Simulation summary

According to r2SCAN+rVV10, ordered Cd<sub>0.5</sub>Zn<sub>0.5</sub>Te<sub>0.5</sub>Se<sub>0.5</sub> (R3m, no. 160) has a crystal density of 5.65 g/cc and a cohesive energy of 2.70 eV/atom.
At the r2SCAN level, Mg2FeTi3N6 (P21/m) shows a crystal density of 4.75 g/cc, a decomposition energy (negative if stable) of 19 meV per atom, a cohesive energy of 5.62 eV/atom and a DOS(E<sub>F</sub>) of 0.11 per eV per atom.
At the r2SCAN level, Ac<sub>5</sub>As<sub>3</sub>Ba<sub>2</sub>S<sub>4</sub> (I4/mmm, no. 139) shows a crystal density of 6.58 g/cc, a cohesive energy of 5.13 eV/atom and a DOS(E<sub>F</sub>) of 0.265 per eV per atom.
According to r2SCAN, As<sub>2</sub>O<sub>6</sub>Pb (C2/c, no. 15) has a crystal density of 5.21 g/cc, a decomposition energy (negative if stable) of 72 meV per atom and a cohesive energy of 4.17 eV/atom. Experimentally, As2O6Pb (P-31m) has a density of 6.42 g/cm³ (288 K, specific gravity 15/15 C, crystalline salt).
According to HSEsol, K<sub>2</sub>O<sub>8</sub>RbTmV<sub>2</sub> (P-3m1, no. 164) has a crystal density of 4.19 g/cc and a decomposition energy (negative if stable) of -10 meV per atom.
At the r2SCAN+rVV10 level, Na<sub>10</sub>Sb<sub>9</sub>Te<sub>20</sub>Y (C2/c, no. 15) shows a crystal density of 5.32 g/cc, a decomposition energy (negative if stable) of 5 meV per atom and a cohesive energy of 2.90 eV/atom.
According to r2SCAN+rVV10, AlSbTe<sub>3</sub> (R3m, no. 160) has a crystal density of 5.31 g/cc, a decomposition energy (negative if stable) of 55 meV per atom and a cohesive energy of 3.06 eV/atom.
According to r2SCAN, Ti3C (Immm) has a crystal density of 4.42 g/cc, a decomposition energy (negative if stable) of 80 meV per atom, a cohesive energy of 5.90 eV/atom and a DOS(E<sub>F</sub>) of 0.90 per eV per atom.
According to r2SCAN+rVV10, CrTe<sub>2</sub> (chromium ditelluride) (P-3m1, no. 164) has a crystal density of 6.56 g/cc, a decomposition energy (negative if stable) of 72 meV per atom, a cohesive energy of 3.23 eV/atom and a DOS(E<sub>F</sub>) of 0.55 per eV per atom.
At the r2SCAN+D4 level, AgC<sub>4</sub>N<sub>3</sub> (silver(I) tricyanomethanide) (Ima2, no. 46) shows a crystal density of 2.73 g/cc and a decomposition energy (negative if stable) of 514 meV per atom.
At the r2SCAN level, LiGaS<sub>2</sub> (lithium gallium disulfide) (I-42d, no. 122) shows a crystal density of 2.93 g/cc, a decomposition energy (negative if stable) of -103 meV per atom and a cohesive energy of 3.77 eV/atom. In experiments on LiGaS2 (Pna21), the density is 2.94 g/cm³ (calculated X-ray density).
According to r2SCAN, ordered BeTe<sub>0.75</sub>Se<sub>0.25</sub> (I-42m, no. 121) has a crystal density of 4.88 g/cc, a decomposition energy (negative if stable) of 22 meV per atom and a cohesive energy of 3.63 eV/atom.
According to r2SCAN, C<sub>3</sub>HfTa<sub>2</sub> (Immm, no. 71) has a crystal density of 13.87 g/cc, a decomposition energy (negative if stable) of 4 meV per atom, a cohesive energy of 8.37 eV/atom and a DOS(E<sub>F</sub>) of 0.26 per eV per atom.
According to r2SCAN, Ba<sub>6</sub>Pt<sub>5</sub>Te<sub>16</sub> (C2/m, no. 12) has a crystal density of 6.78 g/cc, a decomposition energy (negative if stable) of 75 meV per atom and a cohesive energy of 3.96 eV/atom.
At the r2SCAN level, BaInPbPdRh (P4/nmm, no. 129) shows a crystal density of 8.91 g/cc, a decomposition energy (negative if stable) of 100 meV per atom, a cohesive energy of 3.88 eV/atom and a DOS(E<sub>F</sub>) of 0.47 per eV per atom.
At the r2SCAN level, CdGeLi<sub>2</sub>O<sub>4</sub> (I-42m, no. 121) shows a crystal density of 4.77 g/cc, a decomposition energy (negative if stable) of 12 meV per atom and a cohesive energy of 4.33 eV/atom.
According to r2SCAN, NaBiO3 (R3c) has a crystal density of 7.07 g/cc, a decomposition energy (negative if stable) of 44 meV per atom and a cohesive energy of 3.61 eV/atom. Experimentally, NaBiO3 (R-3) has a density of 6.5 g/cm³ (given as relative density).
At the r2SCAN level, AlIr2O6 (Pbcn) shows a crystal density of 9.38 g/cc, a decomposition energy (negative if stable) of 118 meV per atom, a cohesive energy of 5.34 eV/atom and a DOS(E<sub>F</sub>) of 0.38 per eV per atom.
According to r2SCAN+rVV10, Pd3Au6Sn (Cmmm) has a crystal density of 16.12 g/cc, a decomposition energy (negative if stable) of 6 meV per atom, a cohesive energy of 4.17 eV/atom and a DOS(E<sub>F</sub>) of 0.24 per eV per atom.
According to r2SCAN, tetragonal iron hemiboride has a crystal density of 7.41 g/cc, a decomposition energy (negative if stable) of -28 meV per atom, a cohesive energy of 5.42 eV/atom and a DOS(E<sub>F</sub>) of 0.51 per eV per atom. When it is measured, the density is 7.34 g/cm³ (tetragonal).
According to r2SCAN+U, Ca3 H1 Mn4 Na1 O23 Si8 (P1, No. 1) has a crystal density of 3.44 g/cc.
According to r2SCAN+rVV10, Cu<sub>3</sub>La (R-3m, no. 166) has a crystal density of 8.24 g/cc, a decomposition energy (negative if stable) of 46 meV per atom, a cohesive energy of 4.26 eV/atom and a DOS(E<sub>F</sub>) of 0.57 per eV per atom.
According to r2SCAN, BSb<sub>3</sub>Zr<sub>5</sub> (P6<sub>3</sub>/mcm, no. 193) has a crystal density of 7.64 g/cc, a decomposition energy (negative if stable) of -13 meV per atom, a cohesive energy of 5.59 eV/atom and a DOS(E<sub>F</sub>) of 0.31 per eV per atom.
According to r2SCAN, LiInS<sub>2</sub> (lithium indium disulfide) (I4<sub>1</sub>/amd, no. 141) has a crystal density of 4.06 g/cc, a decomposition energy (negative if stable) of 79 meV per atom and a cohesive energy of 3.53 eV/atom. Experiment gives LiInS2 (Pna21) a density of 3.44 g/cm³ (single crystal, annealed, rose-coloured).